DFT results

Q: What does DFT-PBEsol give for the band of the Ge-H stretch of GeH bonded to Ge and two Si (one mode per cell) at the reacting site after the step Ge2H6(g) → Ge2H5* + H* (at the two atoms of one dimer (bare Ge and bare Ge)) on clean, 2×1-reconstructed (001) face of silicon (2.4 nm² cell) (remark: not checked against measurements; the product may have lower forms; rough, from few k-points)?
A: The sum of the two in-plane components of the infrared intensity per cell is 13 km/mol.

Q: What does r²SCAN+rVV10 give for a C atom (in a molecule with no bond to the surface; bonded to N and 2 C; C-N 1.38 Å, C-C 1.40 to 1.41 Å) of intact adsorbed benzotriazole on Ru(0001), with a full layer of H in fcc hollows (coverage 0.99 per nm²)?
A: The vertical position with respect to the top non-H surface atom prior to adsorption is 3.7 angstrom.

Q: What does r²SCAN + one-dimensional multiphonon theory with HSE06 coupling give for Fe_Ti in anatase TiO2 (I41/amd) (net spin 4 μB at charge +2 and 3 μB at charge +1) (remark: the same atoms are lower as another defect; the spin is unsure; other routes probably dominate; such values missed their lab check badly, and real capture can be far faster)?
A: The direct nonradiative multiphonon electron capture cross section at room temperature, initial charge state +2 is 1.6e-20 cm².

Q: What does r²SCAN+rVV10 give for an m-Hf0.5Zr0.5O2 (-111) slab in vacuum (P21/c, 6 cation layers) (Hf and Zr in alternate planes, bare, doped with 2 Ga for Hf and 1 O vacancy per 44 Å² cell, dopants in the outermost cation layer) (remark: this method missed its lab check)?
A: The Ga segregation energy relative to the film centre, negative when favourable is -0.831 eV per Ga.

Q: What does HSE06+D3(BJ)//r²SCAN+rVV10 give for a single Ir adatom on monolayer h-BN under 1.5% of biaxial tension (remark: the same calculation in r2SCAN+rVV10 missed its lab check on metal adatoms; functionals disagree on its spin)?
A: The Ead, free-atom reference (negative for exothermic adsorption) is -0.860 eV.

Q: What does HSE06 on r²SCAN geometries give for a Zn atom (bonded to 5 O; to 4 O without the defect; 3.90 Å from the defect) at an O vacancy (charge +2; the missing O was bonded to 2 In and 2 Zn; nearest metals In at 2.4 Å, Zn at 2.5 Å, Zn at 2.7 Å, In at 2.8 Å and Zn at 2.9 Å) in amorphous In-Zn oxide (In:Zn = 1:2) (remark: such values missed their lab check; a learned potential made the glass; includes a lasting rearrangement of the glass; the sign means little, as η is near 1)?
A: The QCC C_Q for Zn-67 is -13.5 MHz.

Q: What does ωB97M-V//r²SCAN+rVV10 give for the ligand transfer F* + Hacac → acac* + HF, which hands acac to a top Ca atom (originally bonded to 7 F) on CaF2(111) (1.52 nm² cell) (remark: r2SCAN+rVV10 missed its lab check on barriers; a lower path may exist)?
A: The Ea from the adsorbed state is 0.84 eV, the TS energy relative to separated reactants is -0.06 eV, the reverse barrier height referenced to the adsorbed products is 0.12 eV and the maximum energy climb along the path through desorption, from any state to a later one is 1.36 eV.

Task: estimate the DFT-r2SCAN result for a Ga atom (bonded to 4 O; to 5 O without the defect; 2.95 Å from the defect) at an O vacancy holding one H (charge -1; as H on metal; the missing O was bonded to 1 In and 2 Ga; nearest metals Ga at 1.7 Å, In at 2.0 Å, Ga at 3.0 Å, Ga at 3.5 Å and Ga at 3.5 Å) in non-crystalline In-Ga oxide of metal composition In:Ga = 1:1 (remark: not checked against measurements; a learned potential made the glass; it may ionize in a larger cell; metals trap two of the electrons, and in HSE06 such forms are almost never as stable as charge +1; includes a lasting rearrangement of the glass; without the cell's charged background, about 0.2 eV higher per unit of positive charge; with the core hole its sign may differ).
Answer: initial-state chemical shift of the Ga 1s binding energy from its mean in the defect-free film -0.11 eV and initial-state Ga 1s core-level shift (CLS) from the same atom's binding energy in the pristine structure -0.10 eV

Task: estimate the ωB97M-V//ωB97X-D3(BJ) result for the reactant complex of the gas-phase abstraction Co(tmeda)Cl2 + OH → Co(CH3N(CH2)CH2CH2N(CH3)CH3)Cl2 + H2O (triplet; tmeda: tetramethylethylenediamine) (remark: not checked against measurements; spin-contaminated).
Answer: enthalpy change from the free reactants at 298 K -115.0 kJ mol⁻¹

Task: estimate the HSE06 on r²SCAN geometries result for an O atom (bonded to 3 Ga; 2.91 Å from the defect) at an O vacancy (charge 0; the missing O was bonded to 3 Ga; nearest metals Ga at 1.6 Å, Ga at 1.7 Å, Ga at 1.8 Å, Ga at 3.2 Å and Ga at 3.4 Å) in amorphous-phase Ga2O3 (remark: such values missed their lab check; a learned potential made the glass).
Answer: oxygen-17 quadrupolar coupling C_Q 5.81 MHz

Q: What does RPBE on r²SCAN geometries give for Sn_Si in nickel silicide (NiSi2) (Fm-3m) (rich limits set by the pure elements or spontaneous vacancies, ignoring other compounds) (remark: not checked against measurements)?
A: The heat of solution of bulk tin at the Ni-rich limit is 0.71 eV and the heat of solution of bulk tin at the Si-rich limit is 1.18 eV.

Q: What does r²SCAN+rVV10 give for the reaction N2H4 → NH2* + NH2* (dissociative adsorption) on clean (111) surface of Pt (1.07 nm² cell) (remark: not checked against measurements; a structure isn't fully relaxed; its electronic state is in doubt)?
A: The reaction energy from separated reactants to product is -1.32 eV.